Simulation summary

The (12-1) surface of Ta4Rh9Pt7 in Pm was studied in r2SCAN meta-GGA, where its surface energy equals 2.3 J/m².
Within r2SCAN+rVV10, the (001) surface of ZrS2 in P21/m is found to have a surface energy of 0.2 J/m².
SrPtO3 in #61 was studied in r2SCAN meta-GGA, where its calculated bandgap equals 2.3 eV.
Cs2NdTbTe4 in P2/c was studied in r2SCAN meta-GGA, where its calculated density equals 5.46 g/cm^3 and its energy relative to the most stable decomposition products equals 2 meV/atom.